Calculated properties

TmMn4Si2 (space group P42/mnm) / r2SCAN meta-GGA (remark: 4f moments left out) / maximum local magnetic moment: 3.33 μB / μ_0M_s: 0.00 T / magnitude of the spin polarization at the Fermi level: 0.00 % / E(lowest non-FM order) − E(FM): -219 meV per magnetic atom
orthorhombic SrCuO2 / r2SCAN+U+rVV10 / maximum local magnetic moment: 0.58 μB / μ_0M_s: 0.00 T / E(lowest non-FM order) − E(FM): -159 meV per magnetic atom
Magnéli phase V5O9 (space group P-1) / HSE06 hybrid DFT (remark: the magnetic order is undecided) / maximum local magnetic moment: 1.52 μB / μ_0M_s: 0.576 T / E(lowest non-FM order) − E(FM): 0.0 meV per magnetic atom
V5Ge4 (space group Pnma, #62) / r2SCAN meta-GGA / maximum local magnetic moment: 1.79 μB / μ_0M_s: 0.00 T / magnitude of the spin polarization at the Fermi level: 0.00 %
BaZnCoF7 (space group P21/c, #14) / r2SCAN+U / maximum local magnetic moment: 3.11 μB / μ_0M_s: 0.00 T / E(lowest non-FM order) − E(FM): -2 meV per magnetic atom
Ba2MnTe3 (space group Pnma, #62) / r2SCANh / maximum local magnetic moment: 4.43 μB / μ_0M_s: 0.00 T / E(lowest non-FM order) − E(FM): -23 meV per magnetic atom
ThNi5 (space group P6/mmm) / r2SCAN meta-GGA / maximum local magnetic moment: 0.40 μB / μ_0M_s: 0.19 T / magnitude of the spin polarization at the Fermi level: 49 % / E(lowest non-FM order) − E(FM): 16 meV per magnetic atom
NiP4O11 (space group P21/c, #14) / r2SCAN+U+rVV10 (remark: the magnetic order is undecided) / maximum local magnetic moment: 1.75 μB / μ_0M_s: 0.12 T / E(lowest non-FM order) − E(FM): 0.0 meV per magnetic atom
Ti2PdCu2 (space group Immm, #71) / r2SCAN meta-GGA / maximum local magnetic moment: 0.50 μB / μ_0M_s: 0.00 T / magnitude of the spin polarization at the Fermi level: 0.00 % / E(lowest non-FM order) − E(FM): -5 meV per magnetic atom
CaIrO3 (space group Pnma) / r2SCAN meta-GGA / maximum local magnetic moment: 0.46 μB / magnitude of the spin polarization at the Fermi level: 82 %
TbFeAl4 (space group Pmma, #51) / r2SCAN meta-GGA (remark: 4f moments left out) / maximum local magnetic moment: 1.37 μB / μ_0M_s: 0.00 T / magnitude of the spin polarization at the Fermi level: 0.00 % / E(lowest non-FM order) − E(FM): -34.8 meV per magnetic atom
Ca2V3O8 (space group C2/m, #12) / r2SCAN+U+rVV10 (remark: the magnetic order is undecided) / maximum local magnetic moment: 0.81 μB / μ_0M_s: 0.23 T / E(lowest non-FM order) − E(FM): 0.4 meV per magnetic atom
Li5Ni5Sn2O12 (space group C2, #5) / r2SCAN+U / maximum local magnetic moment: 1.67 μB / μ_0M_s: 0.00 T / E(lowest non-FM order) − E(FM): -22 meV per magnetic atom
V3Co20B6 (space group Fm-3m, #225) / r2SCAN meta-GGA / maximum local magnetic moment: 1.47 μB / μ_0M_s: 0.90 T / magnitude of the spin polarization at the Fermi level: 50 %
CuTi2O5 (space group C2/c, #15) / r2SCAN+U / maximum local magnetic moment: 0.71 μB / μ_0M_s: 0.00 T / E(lowest non-FM order) − E(FM): -13 meV per magnetic atom
Mn3Fe13 (space group Amm2, #38) / r2SCAN meta-GGA / maximum local magnetic moment: 3.53 μB / μ_0M_s: 2.21 T / magnitude of the spin polarization at the Fermi level: 47 % / E(lowest non-FM order) − E(FM): -9 meV per magnetic atom
Mn2Fe3Ga3 (space group C2/m, #12) / r2SCAN meta-GGA / maximum local magnetic moment: 3.51 μB / μ_0M_s: 0.00 T / magnitude of the spin polarization at the Fermi level: 0.00 % / E(lowest non-FM order) − E(FM): -27.1 meV per magnetic atom
K2MnGe3O8 (space group R3m) / HSE06 hybrid DFT / maximum local magnetic moment: 4.06 μB / μ_0M_s: 0.00 T / E(lowest non-FM order) − E(FM): -3 meV per magnetic atom
CsGd2CuTe4 (space group C2/m, #12) / r2SCAN meta-GGA (remark: the magnetic order is undecided) / maximum local magnetic moment: 7.03 μB / μ_0M_s: 0.10 T / E(lowest non-FM order) − E(FM): -2 meV per magnetic atom
Na2CoGaO4 (space group P21) / HSE06 hybrid DFT / maximum local magnetic moment: 2.88 μB / μ_0M_s: 0.00 T / E(lowest non-FM order) − E(FM): -83 meV per magnetic atom
Mn2RuAl3 (space group Pmma, #51) / r2SCAN meta-GGA / maximum local magnetic moment: 3.05 μB / μ_0M_s: 0.00 T / magnitude of the spin polarization at the Fermi level: 0.00 % / E(lowest non-FM order) − E(FM): -51 meV per magnetic atom
NiTiTeO6 (space group P42nm, #102) / r2SCAN+U / maximum local magnetic moment: 1.71 μB / μ_0M_s: 0.00 T / E(lowest non-FM order) − E(FM): -5 meV per magnetic atom
ordered Na0.5Li0.5FeSn2O6 (space group C2, #5) / r2SCAN+U / maximum local magnetic moment: 4.00 μB / μ_0M_s: 0.00 T / E(lowest non-FM order) − E(FM): -6 meV per magnetic atom
Mn5V4O12 (space group C2/c, #15) / r2SCAN+U / maximum local magnetic moment: 4.01 μB / μ_0M_s: 0.15 T / E(lowest non-FM order) − E(FM): -21 meV per magnetic atom